{"formula": "atomic F adsorbed on hydroxylated monoclinic HfO2(001), with 7.6 bridging OH per nm²", "case": "coverage 0.95 per nm²", "xc": "HSE06-D3//r2SCAN+rVV10", "remark": "not checked against measurements; a bond of the surface opens", "adsorption energy (negative if bound) [eV]": -2.32, "adsorption energy (against half a free F2 molecule) [eV]": -1.55}
{"formula": "Ti 2-atom cluster on α-cristobalite SiO2(101) with 4.9 F per square nanometre", "case": "unreacted with the surface", "xc": "r2SCAN+rVV10", "remark": "this method missed its lab check; rests on an intact structure that is metastable against reacting with the surface; the flat form isn't level", "energy of the heaped or upright form less the flat-lying form [eV]": 1.67}